Task: estimate the PET-OMat-S (machine-learned potential) result for the (010) surface of TaMo3N4 (C2/m) (4.3 Å film).
Answer: surface energy 2.26 J/m2